the reaction HCHO* → HCO* + H* on Ru(0001) precovered with 2.5 acac per nm², 1.59 nm² cell, acac: acetylacetonate / harmonic transition-state theory on rev-vdW-DF2 (remark: this method missed its lab check on clean surfaces' barriers) / log10 of the forward rate constant in s⁻¹ (200 °C) 10.4 / log10 of the forward rate constant in s⁻¹ (300 °C) 10.9 / log10 of the forward rate constant in s⁻¹ (400 °C) 11.3
the reaction Rh(cyclo[CCHCHCHCH])(C2H4)2* → Rh(C2H4)2* + cyclo[CCHCHCHCH]* on Rh(111) / harmonic transition-state theory on RPBE//rev-vdW-DF2 (remark: an adsorbate's ring lies on the surface, and has nearly left its metal; the saddle has no imaginary mode on a rigid slab) / log10 of the forward rate constant in s⁻¹ (200 °C) 8.7 / log10 of the forward rate constant in s⁻¹ (300 °C) 9.5 / log10 of the forward rate constant in s⁻¹ (400 °C) 10.0
the reaction Ir(CH2CHCHCH2)(Cp)* → Ir(cyclo[CCHCHCHCH])(CH2CHCHCH2)* + H* on Ir(211) precovered with 7.7 CO per nm², 1.82 nm² cell / harmonic transition-state theory on optB88-vdW//rev-vdW-DF2 (remark: the same calculation in rev-vdW-DF2 missed its lab check on clean surfaces' barriers; may be too fast, as any rise to the separated fragments isn't counted) / log10 of the forward rate constant in s⁻¹ (200 °C) 2.2 / log10 of the forward rate constant in s⁻¹ (300 °C) 4.1 / log10 of the forward rate constant in s⁻¹ (400 °C) 5.4 / log10 of the reaction probability per collision from the gas (300 °C, if the layer doesn't block it) 0.0
reaction Mo((CH3)3CN)2Cl2* + Al* → Mo((CH3)3CN)2Cl* + AlCl* on Mo(110) precovered with 14.3 Al per nm², 1.75 nm² cell / harmonic transition-state theory on r2SCAN+rVV10//rev-vdW-DF2 (remark: the same calculation in rev-vdW-DF2 missed its lab check on clean surfaces' barriers; an adsorbed state may be short-lived; it may split as it lands; may be too fast, as any rise to the separated fragments isn't counted) / log10 of the forward rate constant in s⁻¹ (200 °C, per site at unit coverages) 6.9 / log10 of the forward rate constant in s⁻¹ (300 °C, per site at unit coverages) 8.0 / log10 of the forward rate constant in s⁻¹ (400 °C, per site at unit coverages) 8.8